First-principles data

With r²SCAN+rVV10, we obtain for a shorted capacitor of polar (Pca21) Hf0.5Zr0.5O2 (001) between Si-ended CoSi2(001) electrodes (8 cation planes thick, ordered alloy, fluorite-type CoSi2 strained to fit the film, abrupt single-domain model, polarization counted from cubic fluorite, with 1 O added for each outermost cation at its top interface, polarized toward the top interface, planes counted from the interface that the polarization points away from) (remark: not checked against measurements; the electrode is strained by up to 5.1%; an electrode reconstructed) a mean net Bader charge on the cations of cation layer 7 of 2.67 e and a mean net Bader charge on the cations of cation layer 8 of 2.67 e. Calculations on an MFM capacitor at V = 0 (film: Pca21 HfO₂ (001), both electrodes: Mo (110)) (8 cation planes thick, bcc Mo strained to fit the film, abrupt single-domain model, polarization counted from cubic fluorite, with 1/2 N added for each outermost cation at its top interface, polarized away from the top interface, planes counted from the interface that the polarization points away from) with r²SCAN+rVV10 (remark: not checked against measurements) yield a mean net Bader charge on the cations of cation layer 7 of 2.65 e and a mean net Bader charge on the cations of cation layer 8 of 2.30 e.